Task: estimate the DFT (r2SCAN) result for LuFrO2 [P6_3/mmc].
Answer: computed smallest direct gap 3.319 eV

Task: estimate the WC result for AlNi6Zr [P4/mmm] (at 8 GPa).
Answer: density of states within about 0.2 eV of the Fermi level 0.715 states/eV per atom